Task: estimate the r²SCAN+rVV10 result for GaPoI (Pnnm).
Answer: electrons per atom (filled shells, Ga 4s) 1.2, band centre from the valence band top (filled shells, Ga 4s) -6.31 eV, electrons per atom (filled shells, Ga 4p) 1.9, electrons per atom (filled shells, Po 6p) 3.9, band centre from the valence band top (filled shells, Po 6p) -2.32 eV and electrons per atom (filled shells, I 5p) 5.3

Q: What does r²SCAN give for SrY5In3 (P63/mcm)?
A: The electrons per atom (filled shells, Y 4d) is 2.0, the band centre from the Fermi level (filled shells, Y 4d) is -1.37 eV, the electrons per atom (filled shells, In 5s) is 1.2, the band centre from the Fermi level (filled shells, In 5s) is -5.60 eV, the electrons per atom (filled shells, In 5p) is 2.8 and the band centre from the Fermi level (filled shells, In 5p) is -1.55 eV.

Task: estimate the r²SCAN+U result for Np(SO4)2 (C2/m).
Answer: electrons per atom (filled shells, O 2p) 4.8 and band centre from the valence band top (filled shells, O 2p) -2.96 eV

Q: What does r²SCAN+rVV10 give for C10H10Cl2N6O2Zn (P21/m)?
A: The electrons per atom (filled shells, Zn 3d) is 10, the band centre from the valence band top (filled shells, Zn 3d) is -4.66 eV, the electrons per atom (filled shells, C 2p) is 2.5, the band centre from the valence band top (filled shells, C 2p) is -5.39 eV, the electrons per atom (filled shells, O 2p) is 4.7 and the band centre from the valence band top (filled shells, O 2p) is -2.59 eV.

Q: What does r²SCAN give for Rh6CuGa5 (Cmmm)?
A: The electrons per atom (filled shells, Rh 4d) is 8.4, the band centre from the Fermi level (filled shells, Rh 4d) is -2.79 eV, the electrons per atom (filled shells, Cu 3d) is 9.7, the band centre from the Fermi level (filled shells, Cu 3d) is -2.41 eV, the electrons per atom (filled shells, Ga 4s) is 1.0 and the band centre from the Fermi level (filled shells, Ga 4s) is -7.85 eV.

Q: What does r²SCAN+rVV10 give for C28H32B2N8O2S4U (P-1)?
A: The electrons per atom (filled shells, O 2p) is 4.2, the band centre from the valence band top (filled shells, O 2p) is -3.68 eV, the electrons per atom (filled shells, S 3p) is 4.3 and the band centre from the valence band top (filled shells, S 3p) is -2.06 eV.

Q: What does r²SCAN+rVV10 give for K3Tl5Br8 (R-3m)?
A: The electrons per atom (filled shells, K 3p) is 6.0, the band centre from the valence band top (filled shells, K 3p) is -12.95 eV, the electrons per atom (filled shells, Tl 6s) is 1.9, the band centre from the valence band top (filled shells, Tl 6s) is -4.02 eV, the electrons per atom (filled shells, Tl 6p) is 0.8 and the electrons per atom (filled shells, Br 4p) is 5.5.

Q: What does r²SCAN give for Pd2AgAs (P4/mmm)?
A: The electrons per atom (filled shells, Pd 4d) is 9.3, the band centre from the Fermi level (filled shells, Pd 4d) is -2.97 eV, the electrons per atom (filled shells, Ag 4d) is 9.9, the band centre from the Fermi level (filled shells, Ag 4d) is -4.45 eV, the electrons per atom (filled shells, As 4s) is 1.8 and the band centre from the Fermi level (filled shells, As 4s) is -10.96 eV.

Q: What does r²SCAN give for Y2AgGe3 (Fmmm)?
A: The electrons per atom (filled shells, Ge 4p) is 3.0 and the band centre from the Fermi level (filled shells, Ge 4p) is -3.74 eV.

Q: What does r²SCAN give for Fe5GaAl2 (I4/mmm)?
A: The electrons per atom (filled shells, Fe 3d) is 6.8, the band centre from the Fermi level (filled shells, Fe 3d) is -2.67 eV, the electrons per atom (filled shells, Ga 4s) is 1.2, the band centre from the Fermi level (filled shells, Ga 4s) is -7.66 eV, the electrons per atom (filled shells, Ga 4p) is 2.6 and the band centre from the Fermi level (filled shells, Ga 4p) is -4.10 eV.

Q: What does r²SCAN give for SrHgPb (P63mc)?
A: The electrons per atom (filled shells, Hg 5d) is 9.9, the band centre from the Fermi level (filled shells, Hg 5d) is -7.93 eV, the electrons per atom (filled shells, Pb 6s) is 1.8, the band centre from the Fermi level (filled shells, Pb 6s) is -9.08 eV, the electrons per atom (filled shells, Pb 6p) is 3.8 and the band centre from the Fermi level (filled shells, Pb 6p) is -2.22 eV.

Task: estimate the r²SCAN+U result for Cs2TlNiOF5 (I4mm).
Answer: electrons per atom (filled shells, Ni 3d) 8.1, band centre from the valence band top (filled shells, Ni 3d) -2.91 eV, electrons per atom (filled shells, O 2p) 5.1, band centre from the valence band top (filled shells, O 2p) -1.15 eV, electrons per atom (filled shells, F 2p) 5.7 and band centre from the valence band top (filled shells, F 2p) -3.31 eV

Q: What does r²SCAN give for SrIn4Sn (P6/mmm)?
A: The electrons per atom (filled shells, In 5s) is 1.3, the band centre from the Fermi level (filled shells, In 5s) is -5.13 eV, the electrons per atom (filled shells, In 5p) is 2.1, the band centre from the Fermi level (filled shells, In 5p) is -2.92 eV, the electrons per atom (filled shells, Sn 5s) is 1.6 and the band centre from the Fermi level (filled shells, Sn 5s) is -6.36 eV.

Q: What does r²SCAN give for Nb2MoCu (P4/mmm)?
A: The electrons per atom (filled shells, Nb 4d) is 4.3, the band centre from the Fermi level (filled shells, Nb 4d) is -2.27 eV, the electrons per atom (filled shells, Mo 4d) is 5.3, the band centre from the Fermi level (filled shells, Mo 4d) is -2.27 eV, the electrons per atom (filled shells, Cu 3d) is 9.6 and the band centre from the Fermi level (filled shells, Cu 3d) is -3.37 eV.

Task: estimate the r²SCAN+rVV10 result for CuInGeSe4 (I-4).
Answer: electrons per atom (filled shells, Cu 3d) 9.8, band centre from the valence band top (filled shells, Cu 3d) -1.59 eV, electrons per atom (filled shells, In 5s) 1.0, band centre from the valence band top (filled shells, In 5s) -6.40 eV, electrons per atom (filled shells, In 5p) 1.6 and electrons per atom (filled shells, Ge 4s) 1.3

Q: What does r²SCAN give for CeV2Al20 (Fd-3m)?
A: The electrons per atom (filled shells, Ce 5d) is 2.8, the band centre from the Fermi level (filled shells, Ce 5d) is -3.21 eV, the electrons per atom (filled shells, Ce 4f) is 1.2, the band centre from the Fermi level (filled shells, Ce 4f) is -0.55 eV, the electrons per atom (filled shells, V 3d) is 4.3 and the band centre from the Fermi level (filled shells, V 3d) is -2.17 eV.

Task: estimate the r²SCAN+rVV10 result for Cs2TiI5Br (I4mm).
Answer: electrons per atom (filled shells, Cs 5p) 6.0, band centre from the valence band top (filled shells, Cs 5p) -7.52 eV, electrons per atom (filled shells, Ti 3d) 2.6, band centre from the valence band top (filled shells, Ti 3d) -2.51 eV, electrons per atom (filled shells, I 5p) 5.4 and band centre from the valence band top (filled shells, I 5p) -1.60 eV

Q: What does r²SCAN give for Hf5CN4 (R-3m)?
A: The electrons per atom (filled shells, Hf 5d) is 2.5, the band centre from the Fermi level (filled shells, Hf 5d) is -4.69 eV, the electrons per atom (filled shells, C 2p) is 3.4, the band centre from the Fermi level (filled shells, C 2p) is -3.96 eV, the electrons per atom (filled shells, N 2p) is 4.1 and the band centre from the Fermi level (filled shells, N 2p) is -5.81 eV.

Q: What does r²SCAN+rVV10 give for Y3Zr2Sb3 (P63/mcm)?
A: The electrons per atom (filled shells, Y 4d) is 2.2, the band centre from the Fermi level (filled shells, Y 4d) is -1.90 eV, the electrons per atom (filled shells, Zr 4d) is 3.2, the band centre from the Fermi level (filled shells, Zr 4d) is -1.77 eV, the electrons per atom (filled shells, Sb 5s) is 1.5 and the band centre from the Fermi level (filled shells, Sb 5s) is -10.07 eV.

Task: estimate the r²SCAN result for Rh2ZnSn (P4/mmm).
Answer: electrons per atom (filled shells, Rh 4d) 8.6, band centre from the Fermi level (filled shells, Rh 4d) -2.63 eV, electrons per atom (filled shells, Zn 3d) 10, band centre from the Fermi level (filled shells, Zn 3d) -7.38 eV, electrons per atom (filled shells, Sn 5s) 1.3 and band centre from the Fermi level (filled shells, Sn 5s) -8.92 eV

Task: estimate the r²SCAN result for ZrTiCN (R3m).
Answer: electrons per atom (filled shells, Zr 4d) 2.6, band centre from the Fermi level (filled shells, Zr 4d) -4.16 eV, electrons per atom (filled shells, Ti 3d) 2.5, band centre from the Fermi level (filled shells, Ti 3d) -3.61 eV, electrons per atom (filled shells, C 2p) 3.4 and band centre from the Fermi level (filled shells, C 2p) -3.47 eV

Task: estimate the r²SCAN result for CaZnGeO4 (Cmcm).
Answer: electrons per atom (filled shells, O 2p) 5.2 and band centre from the valence band top (filled shells, O 2p) -2.13 eV

Q: What does r²SCAN give for τ-boride U2Co21B6?
A: The electrons per atom (filled shells, B 2p) is 2.9 and the band centre from the Fermi level (filled shells, B 2p) is -4.64 eV.

Task: estimate the r²SCAN result for ScZrRuCu (P4mm).
Answer: electrons per atom (filled shells, Cu 3d) 9.7 and band centre from the Fermi level (filled shells, Cu 3d) -3.38 eV